crystal	space group	case	theory	remark	result	experiment
ZnGeAs2	R3m	-	r2SCAN+D3(BJ)	-	density of states within about 0.2 eV of the Fermi energy 0.139 states/eV per atom	-
Ni3Ag3Sn2	Pm	-	DFT-PBEsol	-	density of states within about 0.2 eV of the Fermi energy 0.476 states/eV per atom	-
copper gallium oxide CuGaO2	R3m	uniaxially strained by +2.25% along [11-20], zero transverse strain	DFT-r2SCAN	-	density of states within about 0.2 eV of the Fermi energy 0.334 states/eV per atom	-
MgAuSn intermetallic	F-43m	with the lattice vectors of MgCuSn	DFT-PBEsol	-	density of states within about 0.2 eV of the Fermi energy 0.307 states/eV per atom; average electron speed at the Fermi level 10.91 10⁵ m/s; polycrystalline shear modulus in the Voigt-Reuss-Hill approximation 35.44 GPa; E_Hill 98.19 GPa; elastic constant C11 183.1 GPa; elastic constant C12 122.7 GPa	-
CoNi3Si4	R3	-	optB88-vdW	-	density of states within about 0.2 eV of the Fermi energy 0.278 states/eV per atom	-
HfZr2Al intermetallic	Fm-3m	with the lattice vectors of HfZr2Ga	WC	-	density of states within about 0.2 eV of the Fermi energy 1.367 states/eV per atom; average electron speed at the Fermi level 2.597 10⁵ m/s	-
Ir2RhAl3 intermetallic	P4/mmm	-	DFT-PBE	doubtful	density of states within about 0.2 eV of the Fermi energy 0.256 states/eV per atom	-
CoFe intermetallic	C2/m	-	WC	-	density of states within about 0.2 eV of the Fermi energy 0.891 states/eV per atom; spin polarization near the Fermi level -63.97 %; largest atomic spin magnetic moment 2.604 μ_B	CoFe (ordered CsCl type, Pm-3m): ordered moment 3.05 μB (for Fe, approximate)
Rh3Si2	P-3m1	-1% biaxial strain in the (0001) plane	DFT-r2SCAN	-	density of states within about 0.2 eV of the Fermi energy 0.231 states/eV per atom; strain energy E_s 2.784 meV/atom; half-trace of the in-plane stress tensor (compression negative) -3.162 GPa	-
tin silicide SnSi2	Imma	with the lattice vectors of GeSi2	PBE+SOC	-	density of states within about 0.2 eV of the Fermi energy 0.123 states/eV per atom	-
palladium tantalum niobium sulfide PdTaNbS6	-	ultrathin sheet, +1% in-plane biaxial strain	PW91	-	density of states within about 0.2 eV of the Fermi energy 0.144 states/eV per atom; strain energy E_s 2.277 meV/atom; mean normal membrane stress (tension positive) 1.054 N/m	-
Nb2Mo4IrPt intermetallic	Pm	-1.6% [010] uniaxial strain	DFT (LDA)	-	density of states within about 0.2 eV of the Fermi energy 1.105 states/eV per atom; strain energy E_s 5.585 meV/atom; longitudinal stress in uniaxial tension (+) or compression (−) -7.338 GPa	-